First-principles data

PET-OMAD-S (machine-learned potential) gives Ga<sub>3</sub>AlHg<sub>2</sub>Se<sub>4</sub>Te<sub>4</sub> (space group No. 5) a bulk modulus of 32 GPa. DFT-PBEsol predicts that the (110) surface of NpTe (space group Fm-3m) (8.6 Å film) has a mean distance to the nearest neighbour of 3.031 Å, a distance between the film's outermost nuclei of 7.028 Å and a shortest distance between two atoms of 2.981 Å.